Calculated properties

formula & space group & method & remark & result \\
\hline
HfTi3Cr2Si4 & Amm2 & SevenNet-0 (machine-learned potential) & - & Hill shear modulus 58.19 GPa; E_VRH 156.3 GPa; largest normal-mode wavenumber at the simulation cell's Brillouin-zone center 503.3 cm^-1; Poisson's ratio (Voigt–Reuss–Hill average) 0.343; longitudinal sound speed in the polycrystalline material 6.337 km s⁻¹; transverse sound velocity v_t of the polycrystalline aggregate 3.099 km s⁻¹ \\
Bi2Te2S & C2/m & rev-vdW-DF2 & - & Hill shear modulus 19.57 GPa; E_VRH 48.71 GPa; Poisson's ratio (Voigt–Reuss–Hill average) 0.244 \\
BaSe2O5 & C2/c & SevenNet-l3i5+D3(BJ) (machine-learned potential) & - & Hill shear modulus 14.65 GPa; E_VRH 36.69 GPa; Poisson's ratio (Voigt–Reuss–Hill average) 0.252 \\
V2WB6 & P6/mmm & MACE-MPA-0 (machine-learned potential) & - & Hill shear modulus 232.2 GPa; E_VRH 560.4 GPa; elastic stiffness c11 679.7 GPa; elastic stiffness c12 146.0 GPa; elastic stiffness c13 182.0 GPa; elastic stiffness c33 502.9 GPa \\
Pb2CdSn2S5 & R-3m & GGA-PBEsol & - & Hill shear modulus 26.35 GPa; E_VRH 69.56 GPa; elastic stiffness c11 97.43 GPa; elastic stiffness c12 48.10 GPa; elastic stiffness c13 50.10 GPa; elastic stiffness c33 88.87 GPa \\
Pt2Pd2Ni5 & C2/m & PET-OMat-S (machine-learned potential) & - & Hill shear modulus 72.32 GPa; E_VRH 193.2 GPa; Poisson's ratio (Voigt–Reuss–Hill average) 0.336; longitudinal sound speed in the polycrystalline material 4.794 km s⁻¹; transverse sound velocity v_t of the polycrystalline aggregate 2.383 km s⁻¹; Debye temperature from elastic constants 338.7 K \\
MgAlGaSe2Te2 & C2 & r²SCAN & - & Hill shear modulus 18.66 GPa; E_VRH 47.35 GPa; formation energy referenced to the C2 phases of MgGa2Se2Te2 and MgAl2Se2Te2 0.856 meV atom⁻¹; Poisson's ratio (Voigt–Reuss–Hill average) 0.269; longitudinal sound speed in the polycrystalline material 3.685 km s⁻¹; transverse sound velocity v_t of the polycrystalline aggregate 2.072 km s⁻¹ \\
Zr2AsN & P4/mmm & PET-OMat-S (machine-learned potential) & - & Hill shear modulus 86.14 GPa; E_VRH 219.6 GPa; elastic stiffness c11 273.6 GPa; elastic stiffness c12 145.3 GPa; elastic stiffness c13 68.69 GPa; elastic stiffness c33 349.6 GPa \\
Cu2ReCo3Si3 & Amm2 & MACE-MPA-0 (machine-learned potential) & doubtful: it relaxed to a cell whose proportions differ from the given one's by over 8% & Hill shear modulus 55.76 GPa; E_VRH 152.4 GPa; largest normal-mode wavenumber at the simulation cell's Brillouin-zone center 387.1 cm^-1; Poisson's ratio (Voigt–Reuss–Hill average) 0.367; longitudinal sound speed in the polycrystalline material 5.385 km s⁻¹; transverse sound velocity v_t of the polycrystalline aggregate 2.469 km s⁻¹ \\
W2OsTe4 & P-1 & PET-OMAD-S (machine-learned potential) & - & Hill shear modulus 24.21 GPa; E_VRH 61.67 GPa; largest normal-mode wavenumber at the simulation cell's Brillouin-zone center 226.2 cm^-1; Poisson's ratio (Voigt–Reuss–Hill average) 0.274; longitudinal sound speed in the polycrystalline material 2.764 km s⁻¹; transverse sound velocity v_t of the polycrystalline aggregate 1.543 km s⁻¹ \\
KHgTlTe & F-43m & PET-MAD-S 1.6 (machine-learned potential) & - & Hill shear modulus 2.02 GPa; E_VRH 5.87 GPa; elastic stiffness c11 28.02 GPa; elastic stiffness c12 15.47 GPa; elastic stiffness c44 0.72 GPa; Poisson's ratio (Voigt–Reuss–Hill average) 0.450 \\
BaAgF6 & R-3m & SevenNet-0 (machine-learned potential) & - & Hill shear modulus 13.46 GPa; E_VRH 37.11 GPa; elastic stiffness c11 70.22 GPa; elastic stiffness c12 39.67 GPa; elastic stiffness c13 34.80 GPa; elastic stiffness c33 102.1 GPa \\